Calculated properties

BaMg₉In₃ [C2/m] by r2SCAN -> width of the energy range where the principal components of Re ε differ in sign 0.00 eV, avg. Im ε_inter for λ from 800 to 2500 nm 63
Ba2MgS2Cl2 [I4/mmm] by r2SCAN+rVV10 -> energy above the convex hull 63 meV atom⁻¹, E_coh 4.57 eV atom⁻¹, ρ 3.75 g/cm3
ZrPtAu [I4mm] by r2SCAN -> visible light transmittance of a 10 nm film 26 %, width of the energy range where the principal components of Re ε differ in sign 0.00 eV, avg. Im ε_inter for λ from 800 to 2500 nm 5.7
C15H11BrO2S [P-1] by r2SCAN+rVV10 -> compression modulus 12 GPa